At the r2SCAN+rVV10 on a learned potential's paths level, Se vacancy migration in rock-salt CaSe (space group No. 225) (ion charge: -2, path: the easiest) shows an activation barrier for hopping of 2.01 eV.

At the DFT-HSE06 level, Br vacancy migration in NaBr (rock-salt, +1 charge state) shows a migration barrier for a nearest-neighbor hop of 4.21 Å of 0.72 eV.

According to DFT-r2SCAN, Fe diffusing interstitially in ZrHfO4 (ordered ferroelectric, +3 charge state, unpaired electrons: 1) (remark: If the spin changes on the way, to 3 unpaired electrons, the barrier in r2SCAN in the smaller cell could be as low as 2.37 eV; If the spin changes on the way, to 5 unpaired electrons, the barrier in r2SCAN could be as low as 2.23 eV; If the spin changes on the way, to 5 unpaired electrons, the barrier in HSE06 could be as low as 2.06 eV; this method missed its lab check) has an E_m along [1 0 0] of 3.12 eV.

At the DFT-HSE06 level, Al diffusing interstitially in Y2O3 (space group No. 206) (bixbyite, +3 charge state) shows a migration barrier for 3D percolation of 2.02 eV.

At the HSE06 on a learned potential's paths level, K migration by the vacancy mechanism in KC6O3NH2Cl2 (space group P-1) (charge: 1, path: the easiest) shows an activation barrier for hopping of 0.35 eV.

At the DFT-HSE06 level, Zn diffusing interstitially in MgO (space group No. 225) (rock-salt, neutral) shows a migration barrier for 3D percolation of 0.87 eV.

At the DFT-HSE06 level, Ta diffusing interstitially in SiC (space group No. 216) (3C, +1 charge state) (remark: r2SCAN's barrier changed by -0.30 eV from the smaller supercell to the larger, so it may not be converged in the cell's size; In r2SCAN, at the lowest form, the triplet lies only +0.33 eV from the closed shell before it relaxes, and it has a path only in the smaller cell) shows a migration barrier for 3D percolation of 1.28 eV.

At the RPA+ on HSE06's orbitals level, K migration by the interstitial mechanism in Al2O3 (corundum, charge +1) (remark: this method missed its lab check) shows a migration barrier in the (0 0 1) plane of 2.74 eV.